{"formula": "Ti2NbSi2", "sg": "P4/mbm", "xc": "EV93", "near-Fermi-level density of states (DOS, window half-width ≈ 0.4 eV) [states/eV per atom]": 0.509}
{"formula": "LaRuSi2", "sg": "P21/m, monoclinic", "case": "Pd on the Ru site, 1 in every 8 substituted", "xc": "DFT-r2SCAN", "near-Fermi-level density of states (DOS, window half-width ≈ 0.4 eV) [states/eV per atom]": 0.375}
{"formula": "Co3Fe4", "sg": "I4/mmm, tetragonal", "case": "neutral Co vacancy (site 1 of 2), 35-atom supercell", "xc": "DFT-PBEsol", "near-Fermi-level density of states (DOS, window half-width ≈ 0.4 eV) [states/eV per atom]": 0.749, "electron spin polarization in an energy window around EF [%]": -50.51, "net magnetic moment of the simulation cell (spin only) [μB]": 77.13, "maximum spin magnetic moment on a single atom [μB]": 2.788}
{"formula": "CuIrMo6", "sg": "Pm-3, cubic", "xc": "WC", "near-Fermi-level density of states (DOS, window half-width ≈ 0.4 eV) [states/eV per atom]": 1.007}